DFT results

Compound, Symmetry, System, Functional, Remark, Result
barium titanium zirconium oxide (BaTi₂ZrO₆), "P4/mmm, no. 123", -, r²SCAN, -, density of states within about 0.2 eV of the Fermi level 0.495 states/eV per atom
lead niobium tantalum oxide (Pb₂NbTaO₆), "P4/mmm, no. 123", at 12 gigapascals, GGA-PBEsol, -, density of states within about 0.2 eV of the Fermi level 0.392 states/eV per atom
Pt-Cu-Al compound PtCu₆Al, "P6̄m2, no. 187", -, r2SCAN-L, doubtful, density of states within about 0.2 eV of the Fermi level 0.343 states/eV per atom
Gd3O, P6322, -, HSE06, -, density of states within about 0.2 eV of the Fermi level 0.446 states/eV per atom; spin polarisation near the Fermi level 42.17 %; largest spin moment on one atom 7.289 μB
Ce-Ni-Al compound CeNi₂Al₃, "P6/mmm, no. 191", -, HSE06, -, density of states within about 0.2 eV of the Fermi level 0.447 states/eV per atom
Rh8Cu, I4/mmm, at 8 GPa, LDA, -, density of states within about 0.2 eV of the Fermi level 1.623 states/eV per atom
Zn-Cu-Al compound ZnCu₂Al₃, "P4/mmm, no. 123", -, LAK, -, density of states within about 0.2 eV of the Fermi level 0.257 states/eV per atom
Cr-Pb compound Cr₇Pb, "I4/mmm, no. 139", -, r²SCAN, doubtful: it relaxed to a cell whose proportions differ from the given one's by over 8%, density of states within about 0.2 eV of the Fermi level 0.377 states/eV per atom; spin polarisation near the Fermi level 61.01 %; shear modulus (Hill average) 62.53 GPa; Young's modulus (Hill average) 151.8 GPa; elastic constant C11 176.2 GPa; elastic constant C12 43.68 GPa
gold copper lead telluride (Au₂CuPbTe₄), "I4̄2m, no. 121", -, r²SCAN, -, density of states within about 0.2 eV of the Fermi level 0.489 states/eV per atom
BiTeSe3, P21/m, at 6 GPa, GGA-PBEsol, doubtful: it relaxed to a cell whose proportions differ from the given one's by over 8%, density of states within about 0.2 eV of the Fermi level 0.234 states/eV per atom
Cr7Ge, Pm-3, -2% biaxial strain in the (111) plane, GGA-PBEsol, -, "density of states within about 0.2 eV of the Fermi level 0.921 states/eV per atom; energy relative to the unstrained cell 11.05 meV/atom; mean in-plane stress, positive in tension -7.828 GPa"
Ag-Cu-In compound Ag₂CuIn, "P3m1, no. 156", at 12 gigapascals, GGA-PBEsol, doubtful, density of states within about 0.2 eV of the Fermi level 0.250 states/eV per atom; mean Fermi velocity 10.79 10⁵ m/s